DFT results

Q: What does r2SCAN give for VCoRhZn (F-43m, #216)?
A: The average QTAIM atomic volume of V is 9.6 Å³, the average QTAIM atomic volume of Co is 12.5 Å³, the average QTAIM atomic volume of Rh is 17.4 Å³ and the average QTAIM atomic volume of Zn is 11.1 Å³.

Task: estimate the HSE06 result for C6H6CdN4O4 (P-1).
Answer: theoretical E_gap 3.58 eV

Q: What does r2SCAN+rVV10 give for NbBS (P-3m1, #164)?
A: The Nb 4d electron count per atom (filled states) is 4.1, the B 2p electron count per atom (filled states) is 2.5, the S 3p electron count per atom (filled states) is 4.3 and the band center ε_3p − EF of occupied S states is -3.43 eV.

Task: estimate the r2SCAN result for Y5Ni2Te (I4/mcm, #140).
Answer: V/N 24.5 A^3/atom

Task: estimate the r2SCAN+rVV10 result for TlLaCl4 (Pnma, #62).
Answer: nearest-neighbour bond length d(La–Cl) 2.89 Å and nearest-neighbour bond length d(Tl–Cl) 3.13 Å

Q: What does r2SCAN give for BeAlH5 (P21, #4)?
A: The nearest-neighbour bond length d(Be–H) is 1.43 Å and the nearest-neighbour bond length d(Al–H) is 1.69 Å.

Task: estimate the r2SCAN result for MgHfTi (Cmcm, #63).
Answer: volume-specific absorption cross-section σ_abs/V of a small sphere in H₂O (400–700 nm) 13 μm²/μm³ and volume-specific absorption cross-section σ_abs/V of a small sphere in H₂O (700–1350 nm) 3.3 μm²/μm³

Task: estimate the HSE06 result for cubic CaHfF6.
Answer: theoretical direct gap Eg^dir 9.52 eV, theoretical band-gap energy (incl. SOC) 9.52 eV and theoretical Eg^dir (with SOC) 9.52 eV